Simulation summary

GaAs, complex of antisite Ga on the As sublattice and C substituting for As (Ga_{As}–C_{As}), charge 0, spin 1/2, about Cs symmetry, nucleus: Ga with 3 Ga at 2.38 to 2.52 Å, part of the defect and with the most spin; HSE06 (remark: probably depends on the cell's size; the isotropic part lacks core polarization); A_iso(⁶⁹Ga) -120 MHz; Ga-69 dipolar hyperfine constant A_dip (A∥ = A_iso + 2A_dip) 84.6 MHz
bixbyite In₂O₃ [Ia-3, cubic], complex of N substituting for O and Ga substituting for In (N_{O}–Ga_{In}), charge +3, spin 1, on the In site with 6 O at a mean 2.19 Å, about C1 symmetry, nucleus: Ga with 4 O at 1.89 to 1.97 Å and 1 N at 2.06 Å, part of the defect, 2.06 Å from the atom with the most spin; DD-PBE0 on HSE06 geometries (remark: the ground state is unsure; the isotropic part lacks core polarization); A_iso(⁶⁹Ga) 61.3 MHz; Ga-69 dipolar hyperfine constant A_dip (A∥ = A_iso + 2A_dip) 13.0 MHz
β-Ga₂O₃, complex of Sn substituting for Ga and Be substituting for Ga (Sn_{Ga}–Be_{Ga}), charge +1, spin 1/2, on the Ga site with 4 O at a mean 1.84 Å and the Ga site with 6 O at a mean 2.00 Å, about Cs symmetry, nucleus: Ga with 4 O at 1.83 to 1.88 Å, 4.39 Å from the atom with the most spin; r²SCAN on HSE06 geometries (remark: the isotropic part lacks core polarization; in a test radical the isotropic part was over 25% off the all-electron value); A_iso(⁶⁹Ga) -3.27 MHz; Ga-69 dipolar hyperfine constant A_dip (A∥ = A_iso + 2A_dip) 0.20 MHz
GaN, Re substituting for Ga (Re_{Ga}), charge +3, spin 1/2, about Cs symmetry, nucleus: Ga with 4 N at 1.92 to 2.08 Å, 3.28 Å from the atom with the most spin, mean of 2 alike; PBEsol on HSE06 geometries (remark: the isotropic part lacks core polarization); A_iso(⁶⁹Ga) 57.7 MHz; Ga-69 dipolar hyperfine constant A_dip (A∥ = A_iso + 2A_dip) 6.49 MHz
zinc-blende GaP [F-43m], Ga on P's site, charge -1, spin 1/2, about Cs symmetry, nucleus: Ga with 3 P at 2.35 to 2.37 Å and 1 Ga at 2.52 Å, 2.52 Å from the atom with the most spin; PBEsol on HSE06 geometries (remark: the isotropic part lacks core polarization); A_iso(⁶⁹Ga) 503 MHz; Ga-69 dipolar hyperfine constant A_dip (A∥ = A_iso + 2A_dip) 61.6 MHz